Calculated properties

| formula | system | method | remark | ΔE$_{TS}$ relative to the clean surface (gas-phase reference for both) [eV] |
|---|---|---|---|---|
| the reaction Rh(MeCp)(chd)* → Rh(cyclo[CH2CHCHCHCHCH])(MeCp)* + H* on Rh(111) precovered with 7.6 O per nm² | 1.57 nm² cell, chd: 1,3-cyclohexadiene | optB88-vdW//rev-vdW-DF2 | the same calculation in rev-vdW-DF2 missed its lab check on clean surfaces' barriers; the layer has a lower arrangement that the search missed; the layer rearranges into a higher form than its reference, and a lower one may exist; the search may have missed a lower arrangement of the layer; it binds differently on the clean surface | -0.08 |
| reaction Ir(EtCp)(cod)* → Ir(EtCp)* + cod* on Ir(211) precovered with 7.7 O per nm² | 1.82 nm² cell, cod: 1,5-cyclooctadiene | rev-vdW-DF2 | this method missed its lab check on clean surfaces' barriers; the clean surface was searched harder than the layer; it binds differently on the clean surface | 2.69 |
| elementary step N$_2$H$_4$* → NH$_2$NH* + H* on the Ru(0001) surface precovered by 1.3 chd nm⁻² | 1.59 nm² cell, chd: 1,3-cyclohexadiene | optB88-vdW//rev-vdW-DF2 | the same calculation in rev-vdW-DF2 missed its lab check on clean surfaces' barriers; the search may have missed a lower arrangement of the layer; the clean surface's cell may differ in width | 0.25 |
| bond-breaking step SiH(CH$_3$)$_3$* → Si(CH$_3$)$_3$* + H* on chlorine-precovered molybdenum (110), 8.0 Cl nm⁻² | simulation cell of 1.12 nm² in the surface plane | optB88-vdW//rev-vdW-DF2 | the same calculation in rev-vdW-DF2 missed its lab check on clean surfaces' barriers; the layer rearranges into a higher form than its reference, and a lower one may exist; the clean surface's value is doubtful | 0.56 |